First-principles data

amorphous indium zinc oxide with an atomic In:Zn ratio of 2:1, In atom (with a share of the trapped electrons; neighbours O at 2.09, 2.14, 2.17 and 2.31 Å; nearest metal In at 2.83 Å; 2.7 Å from the defect) at interstitial H (charge -1; as a hydroxyl; nearest metals Zn at 2.4 Å, In at 2.6 Å, In at 2.7 Å, Zn at 2.8 Å and In at 2.9 Å) | HSE06 on r²SCAN geometries (remark: such values missed their lab check, which had only other elements; a learned potential made the glass; it may ionize in a larger cell; metals trap two of the electrons, and in HSE06 such forms are almost never as stable as charge +1; includes a lasting rearrangement of the glass) | indium-115 quadrupolar coupling C_Q -131 MHz | quadrupolar asymmetry 0.81
amorphous indium gallium zinc oxide with an atomic ratio of In:Ga:Zn = 3:1:1, In atom (bonded to 6 O; 3.18 Å from the defect) at interstitial H (charge -1; as H on metal; nearest metals Zn at 1.9 Å, In at 1.9 Å, In at 2.1 Å, In at 3.1 Å and In at 3.2 Å) | HSE06 on r²SCAN geometries (remark: such values missed their lab check, which had only other elements; a learned potential made the glass; usually not the lowest form at this charge; includes a lasting rearrangement of the glass) | indium-115 quadrupolar coupling C_Q -263 MHz
amorphous In-Ga oxide (In:Ga = 3:1), In atom (bonded to 6 O at 2.07 to 2.41 Å), defect-free, quenched sample 8 | HSE06 on r²SCAN geometries (remark: such values missed their lab check, which had only other elements; a learned potential made the glass; the sign means little, as η is near 1) | indium-115 quadrupolar coupling C_Q -151 MHz
amorphous indium zinc oxide with an atomic In:Zn ratio of 5:1, In atom (bonded to 5 O at 2.05 to 2.50 Å), defect-free, quenched sample 7 | r2SCAN meta-GGA (remark: such values missed their lab check, which had only other elements; a learned potential made the glass) | indium-115 quadrupolar coupling C_Q 194 MHz | quadrupolar asymmetry 0.71
amorphous indium gallium zinc oxide with an atomic ratio of In:Ga:Zn = 1:4:1, In atom (bonded to 5 O at 2.05 to 2.44 Å), defect-free, quenched sample 7 | r2SCAN meta-GGA (remark: such values missed their lab check, which had only other elements; a learned potential made the glass) | indium-115 quadrupolar coupling C_Q -292 MHz | quadrupolar asymmetry 0.75
amorphous indium gallium zinc oxide with an atomic ratio of In:Ga:Zn = 4:1:1, In atom (with a share of the trapped electrons; neighbours O at 2.13, 2.21, 2.28 and 2.31 Å; nearest metal Ga at 2.60 Å; 1.92 Å from the defect) at an O vacancy with one H 3.2 Å away (charge -1; as H on metal; the missing O was bonded to 2 In, 1 Ga and 1 Zn; the metals nearest to the vacant site are Ga at 1.5 Å, In at 1.9 Å, In at 2.1 Å, Ga at 3.7 Å and In at 3.8 Å) | r2SCAN meta-GGA (remark: such values missed their lab check, which had only other elements; a learned potential made the glass; it may ionize in a larger cell; metals trap two of the electrons, and in HSE06 such forms are almost never as stable as charge +1; includes a lasting rearrangement of the glass; the sign means little, as η is near 1) | indium-115 quadrupolar coupling C_Q 259 MHz | quadrupolar asymmetry 0.98
amorphous indium gallium zinc oxide with an atomic ratio of In:Ga:Zn = 2:1:3, In atom (neighbours O at 2.07, 2.07, 2.12, 2.13 and 2.19 Å; nearest metal Zn at 2.92 Å; 2.51 Å from the defect) at interstitial H (charge +1; as a hydroxyl; nearest metals Ga at 2.5 Å, In at 2.5 Å, Ga at 2.8 Å, Zn at 2.9 Å and In at 2.9 Å) | HSE06 on r²SCAN geometries (remark: such values missed their lab check, which had only other elements; a learned potential made the glass) | indium-115 quadrupolar coupling C_Q 282 MHz | quadrupolar asymmetry 0.18
amorphous indium gallium zinc oxide with an atomic ratio of In:Ga:Zn = 5:1:3, In atom (bonded to 5 O at 2.08 to 2.32 Å) (the lower in coupling of 2 such), defect-free, quenched sample 6 | r2SCAN meta-GGA (remark: such values missed their lab check, which had only other elements; a learned potential made the glass) | indium-115 quadrupolar coupling C_Q 231 MHz | quadrupolar asymmetry 0.88
amorphous-phase In<sub>2</sub>O<sub>3</sub>, In atom (bonded to 6 O at 2.10 to 2.36 Å), defect-free, quenched sample 5 | r2SCAN meta-GGA (remark: such values missed their lab check, which had only other elements; a learned potential made the glass) | indium-115 quadrupolar coupling C_Q 255 MHz | quadrupolar asymmetry 0.83
a-InGaZnO<sub>4</sub> obtained at a quenching rate of 3 K ps⁻¹, In atom (bonded to 4 O and 1 H; to 5 O without the defect; 1.35 Å from the defect) at an O vacancy with one H 2.1 Å away (charge -1; as H on metal; the missing O was bonded to 2 In, 1 Ga and 1 Zn; the metals nearest to the vacant site are In at 1.3 Å, In at 2.1 Å, Ga at 2.3 Å, Zn at 2.7 Å and Ga at 3.4 Å) | HSE06 on r²SCAN geometries (remark: such values missed their lab check, which had only other elements; a learned potential made the glass; metals trap two of the electrons, and in HSE06 such forms are almost never as stable as charge +1) | indium-115 quadrupolar coupling C_Q 274 MHz
amorphous indium gallium oxide with an atomic In:Ga ratio of 2:1, In atom (bonded to 6 O; 3.84 Å from the defect) at an O vacancy holding one H (charge -1; as H on metal; the missing O was bonded to 1 In and 2 Ga; nearest metals In at 1.5 Å, Ga at 2.1 Å, Ga at 2.1 Å, In at 3.2 Å and Ga at 3.4 Å) | r2SCAN meta-GGA (remark: such values missed their lab check, which had only other elements; a learned potential made the glass; the structure isn't a minimum in HSE06; it may ionize in a larger cell; metals trap two of the electrons, and in HSE06 such forms are almost never as stable as charge +1) | indium-115 quadrupolar coupling C_Q 336 MHz | quadrupolar asymmetry 0.23
amorphous indium gallium oxide with an atomic In:Ga ratio of 1:1, In atom (bonded to 5 O; 3.76 Å from the defect) at an O vacancy (charge 0; the missing O was bonded to 2 In and 1 Ga; nearest metals Ga at 1.6 Å, In at 2.0 Å, In at 2.3 Å, In at 3.6 Å and In at 3.7 Å) | LAK on r²SCAN geometries (remark: such values missed their lab check, which had only other elements; a learned potential made the glass; the sign means little, as η is near 1) | indium-115 quadrupolar coupling C_Q 144 MHz
amorphous indium gallium zinc oxide with an atomic ratio of In:Ga:Zn = 3:2:1, In atom (neighbours O at 2.13, 2.17, 2.17 and 2.22 Å; H at 1.79 Å; nearest metal In at 3.25 Å; 1.79 Å from the defect) at an O vacancy holding one H (charge -1; as H on metal; the missing O was bonded to 2 In, 1 Ga and 1 Zn; nearest metals Ga at 2.1 Å, In at 2.1 Å, Zn at 2.5 Å, In at 2.5 Å and In at 3.6 Å) | HSE06 on r²SCAN geometries (remark: such values missed their lab check, which had only other elements; a learned potential made the glass; metals trap two of the electrons, and in HSE06 such forms are almost never as stable as charge +1; includes a lasting rearrangement of the glass) | indium-115 quadrupolar coupling C_Q 386 MHz | quadrupolar asymmetry 0.61
amorphous indium zinc oxide with an atomic In:Zn ratio of 1:1, In atom (bonded to 5 O; 3.60 Å from the defect) at an O vacancy (charge 0; the missing O was bonded to 3 In; nearest metals In at 2.0 Å, In at 2.3 Å, In at 2.6 Å, Zn at 3.2 Å and Zn at 3.3 Å) | r2SCAN meta-GGA (remark: such values missed their lab check, which had only other elements; a learned potential made the glass; it may ionize in a larger cell) | indium-115 quadrupolar coupling C_Q -285 MHz | quadrupolar asymmetry 0.62
amorphous indium gallium zinc oxide with an atomic ratio of In:Ga:Zn = 2:3:1, In atom (with a share of the trapped electrons; neighbours O at 2.11, 2.17 and 2.20 Å; nearest metal In at 2.98 Å; 2.42 Å from the defect) at interstitial H (charge -1; as a hydroxyl; nearest metals Zn at 2.2 Å, In at 2.4 Å, In at 2.6 Å, In at 2.8 Å and Ga at 3.3 Å) | r2SCAN meta-GGA (remark: such values missed their lab check, which had only other elements; a learned potential made the glass; metals trap two of the electrons, and in HSE06 such forms are almost never as stable as charge +1) | indium-115 quadrupolar coupling C_Q -348 MHz | quadrupolar asymmetry 0.28
amorphous indium zinc oxide with an atomic In:Zn ratio of 1:5, In atom (bonded to 5 O; 3.95 Å from the defect) at an O vacancy (charge 0; the missing O was bonded to 1 In and 3 Zn; nearest metals Zn at 1.5 Å, Zn at 2.0 Å, Zn at 2.4 Å, In at 2.5 Å and Zn at 3.1 Å) | r2SCAN meta-GGA (remark: such values missed their lab check, which had only other elements; a learned potential made the glass) | indium-115 quadrupolar coupling C_Q -143 MHz | quadrupolar asymmetry 0.79